Simulation summary

According to DFT-r2SCAN, the (11$\bar{2}$0) RbAlPH surface [P6$_{3}$mc, #186] (5.9 Å thick) has a surface energy of 0.5 J m-2.
According to revTPSS, the (100) face of Sr-Mg-Ir compound SrMg$_{2}$Ir$_{2}$ [I4/mmm, #139] (13.1 Å thick) (remark: doubtful: it includes the strain energy of another functional's geometry) has a surface energy of 1.3 J m-2.
According to HSE12s, the (100) face of Pt-Cu-In compound Pt$_{2}$CuIn [I4/mmm, #139] (4.0 Å thick) (remark: doubtful: it includes the strain energy of another functional's geometry) has a surface energy of 1.6 J m-2.
At the optB88-vdW level, the (010) face of tantalum ruthenium silicide TaRuSi [Pnma, #62] (3.8 Å thick) (remark: doubtful: it includes the strain energy of another functional's geometry) shows a surface energy of 2.6 J m-2.
According to DFT-HSE06, the (100) surface of Y2Co2Ga [Cmmm] (7.4 Å film) (remark: doubtful: it includes the strain energy of another functional's geometry) has a surface energy of 1.3 J m-2.
According to DFT-r2SCAN, the (001) surface of SrOsO3 [C2/m] (4.1 Å film) has a surface energy of 0.9 J m-2.
At the r2SCAN+SOC level, the (001) TlIO$_{4}$ surface [I4$_{1}$/a, #88] (12.6 Å thick) shows a surface energy of 0.2 J m-2.
According to PET-OMat-S (machine-learned potential), the (010) surface of Sc2Pt4AlSi [Amm2] (7.1 Å film) has a surface energy of 1.7 J m-2.
At the DFT (LDA) level, the (100) Zn$_{2}$GaPN$_{4}$ surface [I$\bar{4}$, #82] (6.7 Å thick) (remark: doubtful: it includes the strain energy of another functional's geometry) shows a surface energy of 3.2 J m-2.
According to DFT-PBEsol, the (110) surface of GaTaO4 [I41md] (11.6 Å film) has a surface energy of 1.1 J m-2.
According to HSEsol+SOC, the (100) face of La-Zn-Al compound LaZnAl [Imm2, #44] (9.2 Å thick) (remark: doubtful: it includes the strain energy of another functional's geometry) has a surface energy of 1.3 J m-2.
At the PET-MAD-S 1.6 (machine-learned potential) level, the (110) surface of InSn2Se4 [I-42d] (7.0 Å film) shows a surface energy of 0.3 J m-2.